{"formula": "Fe2CoPt3NiRh", "sg": "Pm", "case": "2 + 2 superlattice", "xc": "GGA-PBE", "mean distance from Ni to its 12 nearest neighbours [Å]": 2.652, "mean distance from Rh to its 12 nearest neighbours [Å]": 2.689}
{"formula": "SnSi2", "sg": "Imma, No. 74", "xc": "SevenNet-l3i5 (machine-learned potential)", "volume [Å³ per atom]": 24.7}
{"formula": "L10 PdPt", "case": "1/1 superlattice", "xc": "revPBE", "volume [Å³ per atom]": 15.6}
{"formula": "Ni6FePt", "sg": "R-3m, No. 166", "case": "2/2 superlattice", "xc": "GGA-PBE", "magnetic moment [μB per atom]": 0.86}
{"formula": "ZnCdSeTe", "sg": "P3m1", "case": "2 + 2 superlattice", "xc": "Stillinger-Weber (force field)", "volume [Å³ per atom]": 28.0}
{"formula": "TaS2", "case": "nanosheet", "xc": "LDA (VWN)", "density of states within about 0.2 eV of the Fermi level [states/eV per atom]": 0.752}
{"formula": "KLaHfTiO6", "sg": "Pmm2, No. 25", "case": "2/2 superlattice", "xc": "GGA-PBE", "electron effective mass [electron masses]": 1.08}
{"formula": "anatase-type SnO2", "xc": "GGA-PBEsol", "highest zone-centre vibration of the computed cell [cm⁻¹]": 722.4}
{"formula": "ZrWN2", "sg": "P-3m1, No. 164", "xc": "r²SCAN", "density of states within about 0.4 eV of the Fermi level [states/eV per atom]": 0.317}
{"formula": "InGa2AlAs2P2", "sg": "Pm", "case": "2 + 2 superlattice", "xc": "GGA-PBE", "electron effective mass [electron masses]": 0.08}
{"formula": "Bi2Se2Te", "case": "sheet, two layers, parallel, Se over Te", "xc": "PBE+D3(BJ)", "binding energy of the two layers [J/m²]": 0.416}
{"formula": "BaPbHf2O6", "sg": "P4/mmm, No. 123", "xc": "SCAN", "electron effective mass [electron masses]": 0.84}
{"formula": "B2S2Te", "case": "sheet", "xc": "PBE+D3(BJ)", "calculated band gap [eV]": 0.00}
{"formula": "V3Mn3Pb2", "sg": "P-6m2, No. 187", "xc": "GGA-PBEsol", "density of states within about 0.4 eV of the Fermi level [states/eV per atom]": 0.849, "spin polarisation near the Fermi level [%]": 22.73, "largest spin moment on one atom [μB]": 1.263}
{"formula": "D0a MoNi3", "xc": "r²SCAN", "density of states within about 0.4 eV of the Fermi level [states/eV per atom]": 0.748}
{"formula": "LiMgBi", "sg": "P4/nmm", "xc": "GGA-PBE", "remark": "doubtful: it includes the strain energy of another functional's geometry", "formation energy [eV per atom]": -0.38}
{"formula": "RbNbO3", "sg": "P4mm", "xc": "SCAN", "remark": "doubtful: it includes the strain energy of another functional's geometry", "formation energy [eV per atom]": -2.78}
{"formula": "MoSe2", "case": "sheet, two layers, parallel, Se over Se", "xc": "r²SCAN", "ionization energy [eV]": 5.49}
{"formula": "Mg3Zn3SSe5", "sg": "Cm, No. 8", "case": "1/1 superlattice", "xc": "PET-MAD-S 1.6 (machine-learned potential)", "volume [Å³ per atom]": 23.9}
{"formula": "ScVGe2", "sg": "Pmn2_1, No. 31", "xc": "r²SCAN", "remark": "doubtful: it includes the strain energy of another functional's geometry", "formation energy [eV per atom]": -0.49}
{"formula": "ordered Ru2ZnSn0.5Ge0.5", "sg": "P4/mmm, No. 123", "case": "1/1 superlattice", "xc": "BLYP", "density of states within about 0.4 eV of the Fermi level [states/eV per atom]": 1.041}
{"formula": "chalcopyrite CuGaS2", "sg": "I-42d", "xc": "GGA-PBE", "electron effective mass [electron masses]": 0.12, "expt.": "electron mass 0.13 m_e (phase-shift-difference)"}
{"formula": "BaNi2P2", "sg": "I4/mmm, No. 139", "xc": "GGA-PBE", "calculated band gap [eV]": 0.00, "expt.": "band gap 0 eV (122 type, a metal, no gap)"}
{"formula": "ZrTe2", "case": "sheet, two layers, parallel, Te over Zr", "xc": "LDA", "work function [eV]": 5.15}